Calculated properties

When TiZr2MoN4 (#156) (in the unit cell of TiNb2MoN4) is calculated with r2SCAN, the mean density of states in a window of roughly ±0.2 eV centred on E_F is 0.301 states/eV per atom, the spin polarisation of the electronic states near the Fermi level is -7.16 % and the largest local magnetic moment (spin contribution) is 0.434 Bohr magnetons.

We ran BLYP on LaSc3N4 (#123) and found that its mean density of states in a window of roughly ±0.2 eV centred on E_F is 0.146 states/eV per atom.